Calculated properties

## BaSrBi4S12 (C2/m)
HSE06 results
excess enthalpy over a mechanical mixture of P-31m BaBi2S6 and P-31m SrBi2S6: 3.045 meV atom⁻¹